DFT results

| crystal | symmetry | system | theory | result |
|---|---|---|---|---|
| strontium germanide (SrGe8) | P-3m1 | (01-11) face | r2SCAN | surface energy per unit area 0.90 J m⁻² |
| MgSiTe3 | R-3 | - | r2SCAN+rVV10 | K0 24 GPa |
| strontium titanium tantalum oxide (Sr4TiTa3O12) | P4/mmm | - | r2SCAN | cell volume per atom 12.9 Å³/atom |
| Ag3Cu3Pa4Ta2N12 | P-62m | - | HSE06 | calculated electronic band gap 1.85 eV |
| Li2In2AlGe2As | Imm2 | - | r2SCANh | ΔEf -0.37 eV/atom |
| magnesium rhodium palladium arsenide (Mg4RhPd6As6) | Im-3m | - | r2SCAN | ΔEf -0.58 eV/atom |
| strontium titanium niobium oxide (Sr3TiNb4O15) | Pc | - | HSE06 | calculated electronic band gap 3.61 eV |
| WSeS | P-3m1 | - | r2SCAN+D4 | K0 54 GPa |
| yttrium zirconium tantalum oxide (YZrTaO6) | P312 | - | PBE0 | cell volume per atom 13.2 Å³/atom |
| lanthanum platinum phosphide (La2PtP2) | Pnma | - | r2SCAN | cell volume per atom 24.3 Å³/atom |
| strontium niobium oxide (SrNbO3) | Pnma | (010) face | r2SCAN | surface energy per unit area 1.31 J m⁻² |
| Ba4Bi3TeO12 | R-3 | - | r2SCAN+rVV10 | polarization contrast in reflectance at 555 nm 4 points |